First-principles data

Crystal; Symmetry; System; Method; Density of states N(E) averaged over approximately EF ± 0.4 eV [states/eV per atom]
tetragonal Hf3Te2; I4/mmm; aluminum substitutional on hafnium (10-fold site), 6.67% Al; rVV10; 0.604